Relaxed structures from a DFT study of CH4 adsorbed on β-Si3N4(0001) with 6.0 Si-H and 6.0 NH per nm²

They can include metastable forms and reference structures, such as a clean host or a free molecule. Learned potentials proposed many of the starting structures, and made any amorphous part.

A slab (CH40N60Si45), relaxed in r2SCAN+rVV10 with the first 60 atoms held:
146
Lattice="13.1581 0 0 -6.5791 11.3953 0 0 0 25" pbc="T T F"
H 10.907 0.976 5
H 6.859 1.361 5
H 1.971 1.461 5
H 4.328 4.775 5
H 0.28 5.159 5
H 8.55 5.26 5
H -2.251 8.573 5
H 6.859 8.957 5
H 1.971 9.058 5
H 4.546 1.866 5.36
H -0.657 2.727 5.36
H 9.268 3.005 5.359
H -2.033 5.664 5.36
H 5.922 6.525 5.36
H 2.689 6.803 5.359
H 4.546 9.463 5.36
H -0.657 10.323 5.36
H -3.89 10.602 5.359
N 8.772 0 6.197
Si 10.487 0.212 6.197
Si 7.731 1.379 6.197
Si 1.52 2.207 6.197
N -0.203 2.392 6.197
N 4.609 2.426 6.197
N 8.752 2.779 6.197
N 2.193 3.798 6.197
Si 3.908 4.011 6.197
Si 1.152 5.177 6.197
Si 8.099 6.006 6.197
N -1.97 6.225 6.197
N 6.376 6.191 6.197
N 2.173 6.577 6.197
N -4.386 7.597 6.197
Si -2.672 7.809 6.197
Si 7.731 8.975 6.197
Si 1.52 9.804 6.197
N -0.203 9.989 6.197
N 4.609 10.023 6.197
N -4.406 10.375 6.197
N 4.386 0 7.649
N 10.985 1.02 7.649
N 1.97 1.372 7.649
N 6.782 1.406 7.649
Si 5.059 1.591 7.649
Si -1.152 2.42 7.649
Si 9.251 3.586 7.649
N -2.193 3.799 7.649
N 4.406 4.818 7.649
N 0.203 5.205 7.649
N 8.549 5.171 7.649
Si -1.52 5.389 7.649
Si 5.427 6.218 7.649
Si 2.672 7.384 7.649
N 4.386 7.597 7.649
N -2.173 8.617 7.649
N 1.97 8.969 7.649
N 6.782 9.003 7.649
Si 5.059 9.188 7.649
Si -1.152 10.017 7.649
Si -3.908 11.183 7.649
N 8.772 0 9.111
Si 10.488 0.202 9.094
Si 7.739 1.385 9.094
Si 1.509 2.211 9.094
N -0.218 2.393 9.103
N 4.616 2.413 9.104
N 8.76 2.791 9.103
N 2.193 3.798 9.111
Si 3.909 4 9.094
Si 1.16 5.184 9.094
Si 8.088 6.01 9.094
N -1.963 6.212 9.103
N 6.361 6.191 9.104
N 2.182 6.589 9.104
N -4.386 7.597 9.111
Si -2.67 7.798 9.094
Si 7.739 8.982 9.094
Si 1.51 9.808 9.094
N -0.218 9.989 9.104
N 4.616 10.01 9.104
N -4.398 10.388 9.104
N 10.961 1.024 10.532
N 1.982 1.39 10.533
N 6.792 1.387 10.533
N 4.383 4.821 10.534
N 0.212 5.183 10.532
N 8.564 5.189 10.532
N -2.195 8.618 10.533
N 1.983 8.988 10.534
N 6.792 8.982 10.534
Si 5.076 1.591 10.568
Si -1.161 2.406 10.568
Si 9.243 3.601 10.568
Si -1.503 5.389 10.568
Si 5.419 6.203 10.569
Si 2.663 7.399 10.569
Si 5.077 9.188 10.569
Si -1.161 10.002 10.568
Si -3.916 11.198 10.568
N 4.386 0 10.682
N -2.193 3.799 10.683
N 4.386 7.597 10.687
Si 10.475 0.256 12.006
Si 7.7 1.348 12.007
Si 1.561 2.196 12.007
N -0.145 2.362 11.952
N 4.604 2.491 11.952
N 8.697 2.743 11.952
Si 3.895 4.052 12.007
Si 1.12 5.145 12.006
Si 8.142 5.994 12.006
N 6.437 6.157 11.952
N -1.973 6.29 11.952
N 2.114 6.541 11.952
Si -2.683 7.851 12.007
Si 7.701 8.944 12.007
Si 1.562 9.794 12.007
N -0.144 9.961 11.952
N 4.608 10.093 11.952
N -4.46 10.338 11.952
N 8.772 0.001 12.158
N 2.192 3.798 12.158
N -4.386 7.596 12.158
H 4.555 1.936 12.796
H -0.601 2.684 12.796
H 9.204 2.977 12.796
H -2.024 5.735 12.796
H 5.981 6.459 12.802
H 2.603 6.785 12.802
H 4.575 9.547 12.803
H -0.601 10.28 12.796
H -3.955 10.574 12.796
H 10.944 1.042 13.169
H 2.007 1.396 13.17
H 6.785 1.363 13.17
H 4.367 4.836 13.17
H 0.205 5.159 13.169
H 8.588 5.195 13.17
H -2.213 8.637 13.17
H 2.005 8.994 13.17
H 6.786 8.96 13.17
H 4.387 7.597 13.7
C 4.391 7.594 14.79
H 5.302 7.116 15.146
H 3.525 7.043 15.152
H 4.35 8.618 15.155

A slab (CH40N60Si45), relaxed in r2SCAN+rVV10 with the first 60 atoms held:
146
Lattice="13.1581 0 0 -6.5791 11.3953 0 0 0 25" pbc="T T F"
H 10.907 0.976 5
H 6.859 1.361 5
H 1.971 1.461 5
H 4.328 4.775 5
H 0.28 5.159 5
H 8.55 5.26 5
H -2.251 8.573 5
H 6.859 8.957 5
H 1.971 9.058 5
H 4.546 1.866 5.36
H -0.657 2.727 5.36
H 9.268 3.005 5.359
H -2.033 5.664 5.36
H 5.922 6.525 5.36
H 2.689 6.803 5.359
H 4.546 9.463 5.36
H -0.657 10.323 5.36
H -3.89 10.602 5.359
N 8.772 0 6.197
Si 10.487 0.212 6.197
Si 7.731 1.379 6.197
Si 1.52 2.207 6.197
N -0.203 2.392 6.197
N 4.609 2.426 6.197
N 8.752 2.779 6.197
N 2.193 3.798 6.197
Si 3.908 4.011 6.197
Si 1.152 5.177 6.197
Si 8.099 6.006 6.197
N -1.97 6.225 6.197
N 6.376 6.191 6.197
N 2.173 6.577 6.197
N -4.386 7.597 6.197
Si -2.672 7.809 6.197
Si 7.731 8.975 6.197
Si 1.52 9.804 6.197
N -0.203 9.989 6.197
N 4.609 10.023 6.197
N -4.406 10.375 6.197
N 4.386 0 7.649
N 10.985 1.02 7.649
N 1.97 1.372 7.649
N 6.782 1.406 7.649
Si 5.059 1.591 7.649
Si -1.152 2.42 7.649
Si 9.251 3.586 7.649
N -2.193 3.799 7.649
N 4.406 4.818 7.649
N 0.203 5.205 7.649
N 8.549 5.171 7.649
Si -1.52 5.389 7.649
Si 5.427 6.218 7.649
Si 2.672 7.384 7.649
N 4.386 7.597 7.649
N -2.173 8.617 7.649
N 1.97 8.969 7.649
N 6.782 9.003 7.649
Si 5.059 9.188 7.649
Si -1.152 10.017 7.649
Si -3.908 11.183 7.649
N 8.771 0 9.111
Si 10.488 0.202 9.093
Si 7.739 1.386 9.094
Si 1.51 2.212 9.093
N -0.218 2.393 9.104
N 4.616 2.413 9.104
N 8.76 2.791 9.103
N 2.193 3.799 9.111
Si 3.909 4 9.094
Si 1.16 5.184 9.094
Si 8.088 6.01 9.094
N -1.963 6.211 9.104
N 6.361 6.191 9.104
N 2.182 6.59 9.104
N -4.386 7.596 9.111
Si -2.67 7.798 9.094
Si 7.739 8.982 9.093
Si 1.509 9.808 9.094
N -0.219 9.989 9.104
N 4.616 10.01 9.104
N -4.398 10.388 9.104
N 10.961 1.024 10.531
N 1.985 1.391 10.531
N 6.79 1.386 10.533
N 4.384 4.822 10.533
N 0.213 5.184 10.533
N 8.562 5.188 10.533
N -2.196 8.619 10.533
N 1.983 8.988 10.533
N 6.791 8.981 10.531
Si 5.075 1.59 10.568
Si -1.159 2.404 10.569
Si 9.243 3.6 10.568
Si -1.502 5.388 10.569
Si 5.419 6.205 10.568
Si 2.664 7.4 10.569
Si 5.077 9.19 10.569
Si -1.162 10.002 10.569
Si -3.918 11.197 10.569
N 4.384 -0.001 10.685
N -2.192 3.797 10.685
N 4.386 7.599 10.685
Si 10.471 0.258 12.005
Si 7.699 1.348 12.006
Si 1.567 2.198 12.005
N -0.142 2.353 11.954
N 4.605 2.493 11.952
N 8.697 2.741 11.952
Si 3.897 4.054 12.007
Si 1.122 5.148 12.007
Si 8.142 5.994 12.007
N 6.436 6.161 11.952
N -1.972 6.29 11.953
N 2.118 6.542 11.953
Si -2.682 7.85 12.007
Si 7.699 8.939 12.005
Si 1.56 9.793 12.007
N -0.146 9.958 11.953
N 4.612 10.097 11.954
N -4.471 10.341 11.954
N 8.77 -0.001 12.156
N 2.193 3.801 12.156
N -4.384 7.595 12.156
H 4.552 1.938 12.796
H -0.599 2.664 12.802
H 9.203 2.974 12.796
H -2.021 5.735 12.797
H 5.981 6.483 12.796
H 2.622 6.778 12.797
H 4.573 9.546 12.803
H -0.602 10.277 12.797
H -3.972 10.581 12.802
H 10.933 1.054 13.164
H 2.025 1.401 13.164
H 6.783 1.361 13.17
H 4.366 4.84 13.17
H 0.206 5.16 13.17
H 8.587 5.194 13.17
H -2.213 8.637 13.17
H 6.779 8.941 13.163
H 2.007 8.994 13.17
H -6.577 11.391 13.958
C -6.575 11.389 15.046
H -0.049 1.018 15.413
H 5.724 10.83 15.411
H -5.66 10.923 15.408
